1. dried amorphous SiO2, with strained, exposed Si and 1.4 free OH per nm², reaction O-H* + SiHCl3 → O-SiHCl2* + HCl, 1.45 nm² cell, gas at 10 Pa: transition-state theory on r2SCAN+rVV10 (remark: this method missed its lab check on sticking probabilities; a higher saddle may lie on the way; one patch of a glass that a learned potential made; the slab has a lower form; with estimated vibrations) log10 of the net rate per site in s⁻¹, ignoring competing reactions (150 °C) -5.2, log10 of the net rate per site in s⁻¹, ignoring competing reactions (250 °C) -4.3, log10 of the net rate per site in s⁻¹, ignoring competing reactions (350 °C) -3.7, log10 of the net rate per site in s⁻¹, ignoring competing reactions (450 °C) -3.2
2. amorphous Al$_2$O$_3$ with 7.2×10¹⁴ OH/cm², reaction [C6H5S]* + Mo(CO)6 → [C6H5S]Mo(CO)5* + CO at a full inhibitor layer of benzenethiol (bound by PhSH + OH* → C6H5S* + H2O; 2.7 per nm²), 1.11 nm² slab cell, gas phase at 10 Pa: transition-state theory on rev-vdW-DF2//r2SCAN+rVV10 (remark: not checked against measurements; from a constrained structure, not a true saddle; one patch of a glass that a learned potential made; the slab has a lower form; with estimated vibrations) log10 of the net rate per site in s⁻¹, ignoring competing reactions (150 °C) -8.6, log10 of the net rate per site in s⁻¹, ignoring competing reactions (250 °C) -7.1, log10 of the net rate per site in s⁻¹, ignoring competing reactions (350 °C) -5.9
3. Cu2O(100) with 5.6 bridging OH per nm² (a model of copper's native oxide), reaction HfCp(OMe)3 → Hf(C5H5)(OMe)2* + OMe* (with one of the surface's OH pulled off it and onto the Hf, so that the unit has no bond to the surface; HfCp(OMe)3 = (cyclopentadienyl)trimethoxohafnium), 1.43 nm² cell, gas at 10 Pa: transition-state theory on optB88-vdW//r2SCAN+rVV10 (remark: r2SCAN+rVV10 missed its lab check on sticking probabilities; a product has no bond to the surface, and might desorb; the product can fall back, so it assumes a further step that takes 1 s; with estimated vibrations) log10 of the net rate per site in s⁻¹, ignoring competing reactions (150 °C) -2.6, log10 of the net rate per site in s⁻¹, ignoring competing reactions (250 °C) -5.5, log10 of the net rate per site in s⁻¹, ignoring competing reactions (350 °C) -7.4, log10 of the net rate per site in s⁻¹, ignoring competing reactions (450 °C) -8.8
4. clean (111) surface of copper, reaction HfCp(NMe2)3 → Hf(C5H5)(NMe2)2* + NMe2* (HfCp(NMe2)3 = (cyclopentadienyl)tris(dimethylamido)hafnium) at a full inhibitor layer of butylamine (bound by BuNH2 → C4H10N* + ½ H2; 6.1 per nm²), 1.48 nm² slab cell, gas phase at 10 Pa: transition-state theory on r2SCAN+rVV10 (remark: not checked against measurements; a surface atom is drawn up, over an unknown barrier; an inhibitor lifts off the surface, over an unknown barrier; from a constrained structure, not a true saddle; includes a rearrangement of the surface; the final products' energy is unknown; with estimated vibrations) log10 of the net rate per site in s⁻¹, ignoring competing reactions (150 °C) -37.1, log10 of the net rate per site in s⁻¹, ignoring competing reactions (250 °C) -31.1, log10 of the net rate per site in s⁻¹, ignoring competing reactions (350 °C) -27.0